DFT (r2SCAN) predicts that Sr2MnWO6 (R-3) has a formation energy per atom of -2.79 eV/atom.
DFT (r2SCAN) predicts that orthorhombic Be2Ti5ZrN2 (Amm2) has a formation energy per atom of -0.93 eV/atom.
DFT (r2SCAN) predicts that tetragonal Cu2KRbF6 (I422) has a formation energy per atom of -2.38 eV/atom.
r2SCAN+rVV10 gives trigonal Ta2FeSe6 (P-31m) a formation energy per atom of -0.71 eV/atom.
r2SCAN+rVV10 predicts that trigonal Li2GeC3Br4 (P-3m1) has a formation energy per atom of -0.82 eV/atom.
r2SCAN+rVV10 predicts that Cs3Mo2I9 (R3m) has a formation energy per atom of -1.00 eV/atom.
DFT (r2SCAN) predicts that rhombohedral SnZr4Ba3O12 (R3m) has a formation energy per atom of -3.34 eV/atom.
r2SCAN+U predicts that monoclinic Fe2YO4 (P2_1/m) has a formation energy per atom of -2.43 eV/atom.
DFT (PBE) predicts that hexagonal TlMgAc (P6_3mc) has a formation energy per atom of -0.31 eV/atom.
DFT (r2SCAN) predicts that orthorhombic Al3Ga2Ti2Ge (C222) has a formation energy per atom of -0.43 eV/atom.
r2SCAN+U gives monoclinic NiCs4O2Br3 (C2/m) a formation energy per atom of -1.66 eV/atom.
r2SCAN+rVV10 gives cubic TcWK2O6 (Fm-3m) a formation energy per atom of -2.20 eV/atom.
r2SCAN+rVV10 gives trigonal BiBO3 (P3_2) a formation energy per atom of -1.99 eV/atom.
DFT (r2SCAN) gives Li4Mn2Sb3 (Cc) a formation energy per atom of -0.51 eV/atom.
r2SCANh gives rhombohedral MgSrSe2 (R-3m) a formation energy per atom of -1.90 eV/atom.
DFT (r2SCAN) predicts that hexagonal AgCs2TeCl (P-6m2) has a formation energy per atom of -1.36 eV/atom.
r2SCAN+rVV10 gives orthorhombic BiLuO3 (Pnma) a formation energy per atom of -2.60 eV/atom.
DFT (r2SCAN) gives orthorhombic FeNaS2 (I222) a formation energy per atom of -0.88 eV/atom.
DFT (r2SCAN) predicts that rhombohedral Ta2Ti5Be3N9 (R3m) has a formation energy per atom of -1.60 eV/atom.
r2SCAN+rVV10 gives rhombohedral SiF (R-3m) a formation energy per atom of -1.79 eV/atom.
Measurements on MnO (cubic, Fm-3m) find a formation enthalpy of -385 kJ/mol (298 K). r2SCAN+U gives MnO (Pmn21) a formation energy per atom of -1.92 eV/atom.
Measurements on BiSeI (Pnma) find a formation enthalpy of -27.2 kcal/mol, or -0.393 eV/atom (vapour pressure measurement). optB86b-vdW gives BiSeI (Pnma) a formation energy per atom of -0.43 eV/atom.
DFT (r2SCAN) gives trigonal Gd4NH4 (P-3m1) a formation energy per atom of -0.86 eV/atom.
DFT (PBE) gives cubic Sn3Os3Si4 (Im-3m) a formation energy per atom of -0.11 eV/atom.